First-principles data

WZ indium phosphide, uniaxial ε_[1-100] = +1.6%, ε_⊥ = 0 by PBEsol -> strain energy per atom 2.205 meV/atom, uniaxial stress (tension positive) 1.764 GPa
lanthanum niobate [I4_1/a, #88], biaxially strained by +2% in the (001) plane by PBE -> strain energy per atom 7.203 meV/atom, average in-plane stress (tensile positive) 4.060 GPa